Calculated properties

Crystal & Symmetry & System & Functional & Remark & Result \\
\hline
Al2TeO6 & No. 136 & - & DD-r2SCANH with spin-orbit coupling & - & offset of the lowest direct gap above the band gap computed with DD-r²SCANH 0.00 eV \\
Zn3Tc11W9Si37 & No. 99 & - & r²SCAN & - & modulus of elasticity in shear 174 GPa; Young's modulus (Y) 416 GPa \\
In4Sb2S9 & No. 165 & H_i defect & r2SCAN, against HSE06's band edges & - & donor transition level below the conduction band minimum 0.50 eV; deepest defect level measured from the nearest band edge 0.50 eV; acceptor ionization energy ΔEA from the valence band edge 0.96 eV; formation energy of H_i⁺ at the VBM 0.27 eV \\
Sr2O4H2 & No. 12 & - & HSE06 & - & computed Eg (direct) 4.98 eV; computed band gap in the presence of spin-orbit coupling 4.64 eV \\
Hg2(S2)(SO4) & C2 & - & r2SCAN+rVV10 & - & mass per unit volume 6.14 g/cm³; decomposition energy (negative if stable) 4 meV/atom; E_coh per atom 3.30 eV per atom \\
Mo3CuBiO12 & No. 14 & - & r²SCAN & - & volume 17 Å³ per atom \\
Sc3Na6Sb5Se15 & No. 8 & ISPIN = 1 & r2SCAN+rVV10 & - & formation energy -1.1 eV per atom \\
Cu10Al11SiO23(OH) & Pm & - & r2SCAN+U+rVV10 & - & computed energy gap 0.8 eV \\
SnLiP & No. 186 & - & HSE06 & - & computed Eg (direct) 1.83 eV \\
BaFeO4 & Pnma & - & HSE06 & - & maximum on-site magnetic moment 1.42 Bohr magnetons; μ0M 0.00 T; energy advantage of parallel spin alignment over the best alternative arrangement -4 meV per magnetic atom \\
Cu5C3N & No. 156 & - & r2SCAN+rVV10 & - & modulus of elasticity in shear 110 GPa; Young's modulus (Y) 283 GPa \\
AuK3O2 & No. 167 & - & r²SCAN & - & volume 22 Å³ per atom \\
Zr2Sc2KC3Cl2 & No. 166 & - & r2SCAN+rVV10 & - & formation energy -1.4 eV per atom \\
VKN2 & No. 15 & - & r2SCAN+rVV10 & - & net magnetization 0.0 Bohr magnetons per atom \\
AlIr3FeLi & No. 174 & - & r²SCAN & - & net magnetization 0.7 Bohr magnetons per atom \\
Ni3Sc & No. 166 & - & r²SCAN & - & modulus of elasticity in shear 72 GPa; Young's modulus (Y) 188 GPa \\
Cu21La24Sb32 & No. 146 & (10-11) facet & r²SCAN & - & surface energy σ 1.0 J/m^2 \\
In36Au17PdH & No. 25 & ISPIN = 1 & r²SCAN & - & mass per unit volume 9.85 g/cm³; E_coh per atom 3.04 eV per atom; N(EF) 0.344 per eV per atom \\
Be2Nd2O5 & No. 15 & - & HSE06 & 4f levels left out & computed energy gap 5.7 eV \\
IrSn2O6 & No. 51 & - & r²SCAN & the magnetic order is undecided & net magnetization 0.0 Bohr magnetons per atom \\
Th3GaIn2CsTe3 & No. 8 & (001) facet, alt. termination & r2SCAN+rVV10 & - & surface energy σ 0.5 J/m^2 \\
Ga4IrSr & No. 51 & - & r²SCAN & - & net magnetization 0.0 Bohr magnetons per atom \\
AgNi4Hf & No. 216 & - & r²SCAN & - & mass per unit volume 11.24 g/cm³; decomposition energy (negative if stable) 18 meV/atom; E_coh per atom 4.96 eV per atom; N(EF) 0.62 per eV per atom \\
CsScO2 & C2/c & - & HSE06 & - & computed Eg (direct) 4.77 eV \\
Ag24Pd11As & No. 8 & - & r²SCAN & - & formation energy -0.1 eV per atom \\
HfMgN2 & No. 141 & (100) facet & r2SCAN+rVV10 & - & ionization energy 4.2 eV \\
RhAlF6 & No. 14 & - & HSE06 & - & computed energy gap 3.6 eV \\
MoAs2Te2 & No. 156 & - & r2SCAN+rVV10 & - & formation energy -0.2 eV per atom \\
RhAlGa2O6 & No. 11 & (100) facet & r²SCAN & - & ionization energy 5.5 eV \\
Sr3Bi2Si3S12 & Ia-3d & (110) surface & r2SCAN+rVV10 & - & ionization energy 5.3 eV \\
In2TeSe & No. 160 & - & r²SCAN & - & formation energy -0.6 eV per atom \\
La3V2O7 & C2/m & - & r²SCAN & - & volume 13 Å³ per atom \\